Calculated properties

monoclinic HfO2 (space group P21/c), Si on Hf's site next to interstitial N, charge +2, spin 1/2, about C1 symmetry, nucleus: O with 1 N at 1.32 Å and 3 Hf at 2.26 to 2.74 Å, 1.32 Å from the atom with the most spin; DD-PBE0 on HSE06 geometries; isotropic ¹⁷O hyperfine constant A$_{iso}$ -14.6 MHz; ¹⁷O anisotropic hfi parameter (A∥ − a)/2 -23.7 MHz; ¹⁷O quadrupole coupling constant -13.3 MHz; integrated spin magnetization in the atom's Voronoi volume 0.126 electrons
the second intermediate in the aqueous cleavage of the Si-O bond of Si(OH)F2-OSiH3 (a cluster model of SiO2) by water, 6 further explicit waters, in pure water, associative path; at this point: adduct; B3LYP-D4/C-PCM; Si–O_LG distance (LG: leaving group) 1.656 Å